Simulation summary

Si-site Pt in beta-NaFeO2-type MgN2Si (1 in 8) was studied in DSH, where its computed HOMO-LUMO gap equals 2.746 eV, its total spin moment m_s of the cell equals 2 Bohr magnetons and its largest atomic spin magnetic moment equals 0.704 Bohr magnetons.
Within HSE06, Ca substituting for Y in YCuO3 in Pnma (1 in 8) (remark: doubtful: a missing or small moment may come from starting with too little spin, or none) is found to have a computed HOMO-LUMO gap of 0.000 eV.
Within HSE06, Ta-site Ti in AsTa in I41md (1 in 18) is found to have a computed HOMO-LUMO gap of 0.000 eV.
TeTi in I41md was studied in HSE06, where its computed HOMO-LUMO gap equals 0.068 eV.
A neutral As vacancy (site 8 of 8) in In7AlAs8 in R3m (48-atom cell) was studied in PBEsol, where its computed HOMO-LUMO gap equals 0.000 eV.
Within LDA, ordered Sc0.875In0.125N in P4/mmm is found to have a computed HOMO-LUMO gap of 0.000 eV.
Within HISS, stannite CdCu2SnTe4 is found to have a computed HOMO-LUMO gap of 0.974 eV.
A neutral Ge vacancy (site 3 of 8) in ordered Sn0.25Si0.25Ge0.5 in P1 (32-atom cell) was studied in HSE06, where its computed HOMO-LUMO gap equals 0.000 eV.
černýite (CdCu2S4Sn) was studied in HSE06, where its computed HOMO-LUMO gap equals 1.104 eV.
Within PBEsol, O-site F in MoO2 in Fm-3m (1 in 32) is found to have a computed HOMO-LUMO gap of 0.000 eV.
Within SOGGA11, Zn-site Be in chalcopyrite-type Sb2SnZn (1 in 8) is found to have a computed HOMO-LUMO gap of 0.105 eV.
A neutral H vacancy in Cu2PtC6N8H6 in P-3m1 (69-atom cell) was studied in HISS, where its computed HOMO-LUMO gap equals 3.365 eV, its total spin moment m_s of the cell equals 1 Bohr magnetons and its largest atomic spin magnetic moment equals 0.451 Bohr magnetons.
CuHfS4Sc in Imma was studied in r2SCAN+D3(BJ), where its computed HOMO-LUMO gap equals 0.133 eV.
A neutral H vacancy (site 7 of 11) in Sc4H11F in Cm (32-atom cell) was studied in HSE06, where its computed HOMO-LUMO gap equals 0.000 eV.
Within r2SCAN0, Bi-site Au (6-fold site) in pilsenite (Bi4Te3) (1 in 16) (remark: doubtful) is found to have a computed HOMO-LUMO gap of 0.000 eV.
Within PBEsol, a neutral Se vacancy in AsCrSe in Pca21 (24-atom cell) is found to have a computed HOMO-LUMO gap of 0.000 eV.
Within r2SCAN, Br-site Se (3-fold site) in Br6PoRb2 in I4/m (1 in 24) is found to have a computed HOMO-LUMO gap of 0.860 eV.
A neutral Sn-on-Te antisite (site 3 of 4) in Sn2GeSeTe2 in P3m1 (48-atom cell) was studied in r2SCAN, where its computed HOMO-LUMO gap equals 0.000 eV.
Si-site Bi (site 1 of 3) in ordered Sn0.0625Si0.4375Ge0.5 in P3m1 (7.14% Bi) was studied in r2SCAN, where its computed HOMO-LUMO gap equals 0.000 eV.
Al2GaPSb2 in P3m1 was studied in r2SCAN, where its computed HOMO-LUMO gap equals 0.000 eV.
Ba3Cl2O5Tm2 in I4/mmm was studied in HSE06, where its computed HOMO-LUMO gap equals 5.079 eV and its largest atomic spin magnetic moment equals 1.947 Bohr magnetons.
N-site S (next to 1 B) in B3GaN3P in P3m1 (16.7% S) was studied in LDA, where its computed HOMO-LUMO gap equals 0.000 eV.
Ge substituting for B in In3BN4 in P-43m (1 in 8) was studied in r2SCAN+SOC, where its computed HOMO-LUMO gap equals 0.000 eV.
A neutral Hg vacancy (next to 4 S) in ordered Hg0.375Zn0.625S0.5Te0.5 in Pm (32-atom cell) was studied in rev-vdW-DF2, where its computed HOMO-LUMO gap equals 0.000 eV.
A neutral In vacancy (site 2 of 2) in Al2GaIn3Sb6 in P2 (24-atom cell) was studied in LDA, where its computed HOMO-LUMO gap equals 0.000 eV.
W-site Cu in cubic O3W (25% Cu) was studied in r2SCAN (remark: doubtful: a missing or small moment may come from starting with too little spin, or none), where its computed HOMO-LUMO gap equals 0.000 eV.
Within PBEsol, Ga substituting for In (site 2 of 2) in In3AlSb4 in I-42m (1 in 12) is found to have a computed HOMO-LUMO gap of 0.094 eV.
As-site Li (8-fold site) in As2Nb in C2/m (1 in 24) was studied in PBEsol, where its computed HOMO-LUMO gap equals 0.000 eV.
Ba3YSb3 in C2/c was studied in PBEsol, where its computed HOMO-LUMO gap equals 0.198 eV and its computed maximum gap around the Fermi energy equals 0.341 eV.
Zr-site Ga in BaO3Zr in I4/mcm (1 in 6) was studied in DD-RSH-CAM, where its computed HOMO-LUMO gap equals 0.000 eV and its largest atomic spin magnetic moment equals 0.160 Bohr magnetons.
Within DD-RSH-CAM, a neutral Sn-on-S antisite (site 3 of 3) in Zr2Sn2S3Se5 in P3m1 (36-atom cell) (remark: doubtful: the moment doesn't fit the electron count, so bands are partly filled on this k-mesh) is found to have a computed HOMO-LUMO gap of 0.000 eV, a total spin moment m_s of the cell of 2.5 Bohr magnetons and a largest atomic spin magnetic moment of 0.479 Bohr magnetons.
Pt-site Fe in a sheet of PtS2 (8.33% Fe) was studied in TASK, where its computed HOMO-LUMO gap equals 0.000 eV.